Computed values

HSE predicts that the (110) facet of AlVO$_4$ (space group Cmcm) (t$_{film}$ = 4.5 Å) has a theoretical band-gap energy of 3.63 eV.
HSE gives the (001) facet of Nb$_2$Ru (space group I4/mmm) (t$_{film}$ = 9.6 Å) a theoretical band-gap energy of 0.00 eV.